DFT results

- silver indium aluminum selenide (AgIn₄AlSe₈) (space group P4̄2m): DFT-HSE06 calculated direct band gap 1.514 eV
- BaCaCdSe3 (space group Cmcm): r2SCAN0 calculated direct band gap 3.728 eV